Computed values

Q: What does rev-vdW-DF2 give for CHC(ads) → C2(ads) + H(ads) on TiSi(210) (Si termination, b < c < a setting) (remark: this method missed its lab check)?
A: The activation barrier relative to the adsorbed reactant is 1.13 eV.

Task: estimate the r²SCAN+rVV10//rev-vdW-DF2 result for the loss of one H atom from adsorbed CHCOH to the Ru(10-11) surface, leaving CCOH* and H* (remark: the same calculation in rev-vdW-DF2 missed its lab check).
Answer: activation barrier relative to the adsorbed reactant 0.63 eV and ETS relative to the gas-phase reactant -3.62 eV

Task: estimate the optB88-vdW//rev-vdW-DF2 result for the elementary step SiH3SiH* → SiH3* + SiH* over the Si termination of hexagonal MoSi2(10-11) (remark: the same calculation in rev-vdW-DF2 missed its lab check; the surface itself rearranges; an earlier saddle may be higher).
Answer: activation barrier relative to the adsorbed reactant 0.44 eV

Q: What does RPBE//rev-vdW-DF2 give for *CoH(PF3)4 → *Co(PF3)4 + *H on CoSi2(111) (Si-terminated) (remark: the reactant is unbound in this method, so this means little)?
A: The activation barrier relative to the adsorbed reactant is 1.32 eV.

Q: What does optB88-vdW//rev-vdW-DF2 give for the splitting of surface-bound SiH4 into surface-bound SiH3 and H on the Ni/Si-terminated (111) face of NiSi already carrying 2.6 adsorbed silicon atoms per square nanometer (lateral cell area: 1.16 nm²) (remark: the same calculation in rev-vdW-DF2 missed its lab check on clean surfaces' barriers)?
A: The activation barrier relative to the adsorbed reactant is 0.39 eV, the Ea,rev (from separately adsorbed products) is 1.09 eV and the ETS relative to the gas-phase reactant is 0.10 eV.

Task: estimate the optB88-vdW//rev-vdW-DF2 result for the reaction RuCl4* → RuCl3* + Cl* on Al-terminated RuAl(100) (remark: the same calculation in rev-vdW-DF2 missed its lab check).
Answer: activation barrier relative to the adsorbed reactant 0.47 eV and ETS relative to the gas-phase reactant -6.47 eV

Q: What does RPBE//rev-vdW-DF2 give for the reaction H2* → 2 H* on Si-terminated C54-TiSi2(111) (remark: DFT didn't follow the whole path)?
A: The activation barrier relative to the adsorbed reactant is 0.39 eV and the ETS relative to the gas-phase reactant is 0.41 eV.

Task: estimate the rev-vdW-DF2 result for the PH3* → PH2* + H* step on the Si-terminated RhSi(011) slab (MnP prototype, axes b < a < c) (remark: this method missed its lab check; the barrier may be too low, as DFT didn't follow the whole path).
Answer: activation barrier relative to the adsorbed reactant 0.39 eV and ETS relative to the gas-phase reactant -0.73 eV

Q: What does RPBE//rev-vdW-DF2 give for MoO2(acac)(a) → MoO2(a) + acac(a) on molybdenum(321) (acac: acetylacetonate) (remark: a lower path, on which other bonds change too, may exist; a much lower path may exist)?
A: The activation barrier relative to the adsorbed reactant is 1.11 eV.

Q: What does rev-vdW-DF2 give for Mo(NH3)F3* → MoF3* + NH3* on the Mo/N-terminated β-Mo2N(001) surface (remark: this method missed its lab check)?
A: The activation barrier relative to the adsorbed reactant is 0.93 eV.

Task: estimate the rev-vdW-DF2 result for the reaction Al(N(CH3)2)2* → Al(N(CH3)2)* + N(CH3)2* on Al-terminated γ-TiAl(110) (remark: this method missed its lab check).
Answer: activation barrier relative to the adsorbed reactant 1.17 eV

Q: What does r²SCAN+rVV10//rev-vdW-DF2 give for breakdown of Ti(HCl)(NH)Cl2 already adsorbed on N/Ti-terminated TiN(100) into Ti(NH)Cl2* and HCl* (remark: the same calculation in rev-vdW-DF2 missed its lab check; freeing the products takes more than this barrier; a reactant or product has no intact minimum)?
A: The activation barrier relative to the adsorbed reactant is 0.15 eV.

Task: estimate the optB88-vdW//rev-vdW-DF2 result for the reaction Ru(chd)* → Ru(cyclo[CH2CHCHCHCHCH])* + H* on Ru/Si-terminated CsCl-type RuSi(110) (chd: 1,3-cyclohexadiene) (remark: the same calculation in rev-vdW-DF2 missed its lab check; the barrier may be too low, as DFT didn't follow the whole path).
Answer: activation barrier relative to the adsorbed reactant 0.53 eV

Task: estimate the optB88-vdW//rev-vdW-DF2 result for the surface reaction CH2CH* → CH2C* + H* on the Ni-terminated δ-Ni2Si(100) surface (axes b < a < c) (remark: the same calculation in rev-vdW-DF2 missed its lab check).
Answer: activation barrier relative to the adsorbed reactant 1.01 eV

Task: estimate the optB88-vdW//rev-vdW-DF2 result for the reaction Sc(cyclo[CCHCHCHCH])Cp2* → ScCp2* + cyclo[CCHCHCHCH]* on Al/Sc-terminated Al3Sc(111) (remark: the same calculation in rev-vdW-DF2 missed its lab check; the surface itself rearranges).
Answer: activation barrier relative to the adsorbed reactant 0.73 eV

Q: What does rev-vdW-DF2 give for the reaction (Cp)* → CHCHCHCHCH* on Rh(111) precovered with 3.0 I per nm² (1.01 nm² cell) (remark: this method missed its lab check on clean surfaces' barriers)?
A: The activation barrier relative to the adsorbed reactant is 1.24 eV, the reverse activation barrier from the adsorbed product is 0.75 eV and the transition-state energy relative to that on the clean surface, both referenced to the gas phase is 0.26 eV.

Q: What does RPBE//rev-vdW-DF2 give for the reaction Ni(iPr-amd)* → Ni(CH3CH(CH2)NC(CH3)NCH(CH3)CH3)* + H* on Al/Ni-terminated NiAl(110) (iPr-amd: N,N'-diisopropylacetamidinate) (remark: the barrier may be too low, as DFT didn't follow the whole path)?
A: The activation barrier relative to the adsorbed reactant is 0.85 eV.

Q: What does optB88-vdW//rev-vdW-DF2 give for the reaction HI* → H* + I* on W(110) (remark: the same calculation in rev-vdW-DF2 missed its lab check; the saddle is mainly another motion than the bond's breaking)?
A: The activation barrier relative to the adsorbed reactant is 0.03 eV and the ETS relative to the gas-phase reactant is -0.77 eV.

Q: What does optB88-vdW//rev-vdW-DF2 give for cyclo[C(O)CCHCHCHCHCHCH]* + * → cyclo[C(O)CCCHCHCHCHCH]* + H* over Cu(111) (remark: the same calculation in rev-vdW-DF2 missed its lab check)?
A: The activation barrier relative to the adsorbed reactant is 1.50 eV.

Q: What does rev-vdW-DF2 give for the reaction Sc(CH3NC(CH3)NCH2)* → Sc* + CH3NC(CH3)NCH2* on Sc/Si-terminated ScSi(010) (axes c < a < b) (remark: this method missed its lab check; the program warned about an electronic state)?
A: The activation barrier relative to the adsorbed reactant is 1.63 eV.

Q: What does rev-vdW-DF2 give for the decomposition of chemisorbed or physisorbed SiH2F2 to surface-bound SiH2F and F on Co/Si-terminated CoSi(100) (remark: this method missed its lab check; it probably has a faster way to split)?
A: The activation barrier relative to the adsorbed reactant is 0.47 eV and the ETS relative to the gas-phase reactant is -0.74 eV.

Q: What does optB88-vdW//rev-vdW-DF2 give for *SiFI2 → *SiI2 + *F on NbSi2(10-12) (Si-terminated) (remark: the same calculation in rev-vdW-DF2 missed its lab check)?
A: The activation barrier relative to the adsorbed reactant is 0.60 eV.

Task: estimate the optB88-vdW//rev-vdW-DF2 result for Ta(NH2)F* → Ta(HF)(NH)* on the N-terminated ε-TaN(10-11) surface (remark: the same calculation in rev-vdW-DF2 missed its lab check).
Answer: activation barrier relative to the adsorbed reactant 2.55 eV

Task: estimate the r²SCAN+rVV10//rev-vdW-DF2 result for the reaction BHOC(CH3)(CHC(CH3)(O))* → BOC(CH3)(CHC(CH3)(O))* + H* on Ni(111) (remark: the same calculation in rev-vdW-DF2 missed its lab check).
Answer: activation barrier relative to the adsorbed reactant 0.30 eV